| Formula | Space group | System | Theory | Remark | Result | lab value |
|---|---|---|---|---|---|---|
| Ta2Si | Pnma | - | PBEsol | - | formation energy -0.57 eV/atom | Ta2Si (I4/mcm): formation enthalpy = -30.7 kcal/mol (298 K) |
| (11-20)-oriented Mg5 Zn1 surface | P-6m2, hexagonal | t_film = 9.4 Å | MS0 | doubtful: it includes the strain energy of another functional's geometry | surface energy 0.76 J/m2 | - |
| Hf6NiSi2 | P-62m | Al substituting for Si, 1 in 6 | HSE06 | - | substitution energy 0.99 eV | - |
| (10-10)-oriented Br6 Cr1 Li1 Rb2 surface | P-3m1, trigonal | t_film = 12.6 Å | r2SCAN | - | ionization potential 6.01 eV | - |
| LaRuFeSi2 | I-4m2 | (100) surface, 6.2 Å film | r2SCAN | doubtful | surface energy 1.76 J/m2 | - |
| Mg3Ag2Al7 | R-3m | Sn substituting for Al (7-fold site), 1 in 28 | TASK | doubtful | density of states within about 0.4 eV of the Fermi level 0.274 states/eV per atom | - |
| CaRuRhC2 | I-4m2 | Ag substituting for Ru, 1 in 5 | r2SCAN | - | lattice constant a 3.697 Å; lattice constant c 10.38 Å; mean distance from the doped site to its 4 nearest neighbours 2.351 Å; change in volume per atom 1.050 % | - |
| Zr6CN2 | P-31m | - | r2SCAN | - | volume 16.7 Å³/atom | - |
| Ni1 S6 Ta3 | P6322, hexagonal | - | v2-sregTM | - | density of states within about 0.4 eV of the Fermi level 0.400 states/eV per atom; spin polarisation near the Fermi level 4.92 %; largest spin moment on one atom 1.054 μB | - |
| BaSrCaTcO6 | I-4 | - | r2SCAN | - | calculated band gap 0.00 eV | - |
| In1 La1 Y2 | I-4m2, tetragonal | - | LDA | - | density of states within about 0.4 eV of the Fermi level 1.194 states/eV per atom | - |
| Al3 As1 Ga1 P1 Sb2 | Cm, monoclinic | - | r2SCAN | - | bulk modulus 66 GPa | - |
| Al6 As5 P1 | C2, monoclinic | neutral V_Al (site 1 of 3), relative to the pure elements, supercell of 48 atoms | SevenNet-l3i5 (machine-learned potential) | - | formation energy 2.43 eV | - |
| Co2 Hf1 Si2 | I4/mmm, tetragonal | Sb_Co, 1 out of 10 | PBEsol | - | density of states within about 0.4 eV of the Fermi level 0.566 states/eV per atom | - |
| (11-20)-oriented Au3 Sb2 surface | P-3m1, trigonal | t_film = 9.9 Å | HSE06 | doubtful: it includes the strain energy of another functional's geometry | surface energy 0.43 J/m2 | - |
| Al1 As1 In5 P5 | R3, rhombohedral | - | PET-OMAD-S (machine-learned potential) | - | volume 24.9 Å³/atom | - |